DFT results

C_i at the asymmetric 31° (-5 -3 4)/(-3 2 1) GB in θ-CuAl2, stability rank 86 (of 95 sites, from the most stable down) by ML interatomic potential, 0.91 solute atoms per nm² of area by r²SCAN -> shortest C-Al distance 1.97 Å, Voronoi volume of the C solute 9.0 Å³
tetragonal TiAl in #123, carbon trapped by the titanium vacancy, C adjacent to 2 Al and 3 Ti by r²SCAN (remark: run without spin, though r2SCAN would give the crystal moments) -> shortest C-Al distance 2.01 Å, shortest C-Ti distance 2.02 Å, distance of C from the nearest ideal Ti site (a vacated one) 1.87 Å